Simulation summary

Pt1 S5 Se1 Sn1 Zr1 in Cm, monoclinic by MS1 (remark: doubtful: it includes the strain energy of another functional's geometry) => mixing energy relative to ZrSnPtS6 and ZrSnPtSe6 in the Cm structure -5.145 meV/atom
Pt1 S1 Se5 Sn1 Zr1 in Cm, monoclinic by HSE06 (remark: doubtful: it includes the strain energy of another functional's geometry) => mixing energy relative to ZrSnPtS6 and ZrSnPtSe6 in the Cm structure 5.545 meV/atom